{"formula": "Hf3≡O• dangling bond near the a-HfO2/1L MoS2 interface", "case": "1.8 Å into the amorphous HfO2 from interface 1, total charge 0, reaction: O-H + H′2 → O-H′ + HH′", "xc": "HSE06+D3(BJ)", "remark": "one path at one site in one model; not checked against measurements", "barrier for the forward reaction [eV]": 0.89, "reverse barrier [eV]": 0.79, "energy difference between final and initial states, E_f − Ei [eV]": 0.09}
{"formula": "non-crystalline In–Ga–Zn oxide with [In]:[Ga]:[Zn] = 1:1:4", "case": "O atom (bonded to 1 In and 3 Zn at 1.94 to 2.20 Å) (the lower in coupling of 2 such), defect-free, melt-quenched sample 1", "xc": "r²SCAN with semicore states", "remark": "such values missed their lab check; a learned potential made the glass", "C_Q(¹⁷O) [MHz]": -2.17}
{"formula": "Si–C bond hydrolysis of the low-k SiCOH model cluster Si(OH)3-CH3 in liquid water", "case": "model with 3 extra explicit waters, reacting associatively in pure water", "xc": "r²SCAN-D4/SMD//B3LYP-D4", "remark": "this method missed its lab check", "maximum Gibbs energy rise from the reactants or any minimum to a later transition state at 25 °C [kJ/mol]": 185.5, "log10(k_Eyring/s⁻¹) per bond at 25 °C in pure water": -19.7}
{"formula": "zinc blende boron nitride", "case": "point defect Cu_i, chemical potentials referenced to the elemental phases", "xc": "HSE06", "remark": "a lower state may be missing; not converged with the cell's size; not checked against measurements", "formation energy at the VBM for charge state -1 [eV]": 18.65}
{"formula": "C", "sg": "Fd-3m", "case": "in compression along [111], other stresses relaxed", "xc": "r2SCAN", "compressive Cauchy stress at a compressive strain of 0.8% [GPa]": 10.2, "compressive Cauchy stress at a compressive strain of 2% [GPa]": 26.3, "compressive Cauchy stress at a compressive strain of 4% [GPa]": 55.7, "compressive Cauchy stress at a compressive strain of 6% [GPa]": 88.2, "compressive Cauchy stress at a compressive strain of 8% [GPa]": 123.8, "compressive Cauchy stress at a compressive strain of 10% [GPa]": 162.5}
{"formula": "rearranged form of bare C54-TiSi2(001), after adsorbing 11.5 Cl per nm²", "case": "removal of one surface atom as SiCl4(g), 1.57 nm² surface cell", "xc": "rev-vdW-DF2//r²SCAN+rVV10", "remark": "not checked against measurements; a rebuilt layer, which a real surface needn't reach; an upper bound", "E_removal (easiest site found, any ligands from the surface) [eV]": 1.25}
{"formula": "holes self-trapped as a peroxide in the +2 charge state in amorphous indium gallium oxide (In:Ga atomic ratio 1:1)", "case": "located within a few Å of an O atom contributing to the VBM, whose bonds were originally 1.91 Å to Ga and 2.04 and 2.13 Å to In", "xc": "HSE06", "remark": "a learned potential made the glass; not checked against measurements, and a related check on crystals missed; a single hole may be bound too weakly; one site in one model", "effective U of the defect [eV]": -0.27}
{"formula": "one Au atom on free-standing monolayer 1H-WS2 with one W vacancy", "xc": "r²SCAN+rVV10", "remark": "not checked against measurements; may not be converged; leaving the opening costs more", "penetration barrier through the sheet from the landing site [eV]": 0.15}